v2-sregTM predicts that tetragonal GdRuSi (1 0 0) [P4/nmm, tetragonal] (8.3 Å film) has a net magnetic moment of 2.44 μB/atom. PBEsol predicts that neutral V_Ti (site 1 of 3) in monoclinic Zr5Ti3N8 [P2/m, monoclinic] (32-atom cell, from the pure elements) has a formation energy of 3.44 eV. HSE06 predicts that neutral V_Ge (5-fold site) in tetragonal La2Au4AgGe3 [P-4m2, tetragonal] (30-atom cell, from the pure elements) (remark: doubtful: it includes the strain energy of another functional's geometry) has a formation energy of 0.63 eV. SOGGA gives the (100) surface of Ni3Fe [P4/nmm] (6.1 Å film) a density of states within about 0.2 eV of the Fermi level of 1.431 states/eV per atom, a spin polarisation near the Fermi level of -75.66 % and a largest spin moment on one atom of 2.891 μB. r²SCAN gives Cd substituting for Ti in NiAs-type TiSe [P63/mmc] (1 in 18) a lattice constant a of 3.507 Å, a lattice constant c of 6.652 Å, a mean distance from the doped site to its 6 nearest neighbours of 2.722 Å and a change in volume per atom of 3.250 %. PBEsol predicts that Ge_Si (site 1 of 6) in triclinic PtSi3As2 [P1, triclinic] (1 in 18) has a substitution energy of 0.24 eV. r²SCAN predicts that Sn_Ge in orthorhombic Ag2CdGeS4 [Pmn21, orthorhombic] (1 in 4) has a computed widest gap near the Fermi level of 0.987 eV and a computed gap between filled and empty levels of 0.987 eV. When undoped Ag2CdGeS4 (orthorhombic, Pna2_1, Pna21) is measured, the band gap is 2.32 eV. r²SCAN predicts that orthorhombic Ni2CoCu5Al8 [Amm2, orthorhombic] has a density of states within about 0.4 eV of the Fermi level of 0.239 states/eV per atom and an energy of mixing from NiCu3Al4 and NiCo3Al4 in the Cmmm structure of -14.64 meV/atom. optPBE-vdW gives the (100) surface of Y2Cr2CSi2 [C2/m] (12.8 Å film) (remark: doubtful: it includes the strain energy of another functional's geometry) a surface energy of 2.44 J/m2. HSE06 gives the (101) surface of Ti5Sb3 [I4/mcm] (7.2 Å film) (remark: doubtful: it includes the strain energy of another functional's geometry) a surface energy of 1.08 J/m2. r²SCAN+D3(BJ) predicts that monoclinic RbNaMgO2 (0 0 1) [C2/c, monoclinic] (6.9 Å film) has a surface energy of 1.00 J/m2. WC gives a thin (001)-oriented layer of Ti2Co (about 10 Å thick ({100} on the underlying cubic axes), with V for the outermost Ti) a density of states within about 0.2 eV of the Fermi level of 1.815 states/eV per atom and a largest spin moment on one atom of 0.000 μB. r²SCAN gives LaIr2SnGe [Cmme] a density of states within about 0.4 eV of the Fermi level of 0.540 states/eV per atom. PBEsol predicts that trigonal CaMg2Hf9N3 [P-3m1, trigonal] has a computed band gap of 0.00 eV. PBEsol predicts that neutral Hf_Rh in rhombohedral Hf2Ti3Rh [R-3m, rhombohedral] (24-atom cell, from the pure elements) has a formation energy of 3.47 eV. PET-OMat-S (machine-learned potential) gives Pd3NiSiGe3 [Pm] a bulk modulus of 130 GPa. HISS gives In substituting for Mg in Mg2Sc3Hf [P4/mmm] (1 in 8) a density of states within about 0.4 eV of the Fermi level of 0.633 states/eV per atom. PBEsol gives K2MgZrSeS3 [Pm] a formation energy of -1.45 eV/atom. HISS predicts that the (101) surface of V8Sn [I4/mmm] (8.6 Å film) has a work function of 3.66 eV. r²SCAN predicts that Cd substituting for Ga (site 3 of 4) in InGa2P3 [P3m1] (1 in 12) has a lattice constant a of 3.974 Å, a lattice constant c of 19.53 Å, a mean distance from the doped site to its 4 nearest neighbours of 2.532 Å and a change in volume per atom of 1.216 %. BEEF-vdW predicts that orthorhombic In5Ge (1 0 0) [Cmmm, orthorhombic] (10.6 Å film) has a work function of 3.99 eV. PBEsol predicts that orthorhombic Zn2HfO4 [Pbam, orthorhombic] (remark: without LO-TO splitting) has a highest zone-center phonon frequency of 693 cm-1. PET-OMat-S (machine-learned potential) predicts that tetragonal W2Al5 (1 0 0) [P4/mbm, tetragonal] (13.7 Å film) has a surface energy of 1.91 J/m2. r²SCAN gives a neutral Au vacancy (site 2 of 2) in KAuCl4 [P21/c] (24-atom cell) a computed widest gap near the Fermi level of 1.289 eV and a computed gap between filled and empty levels of 0.395 eV.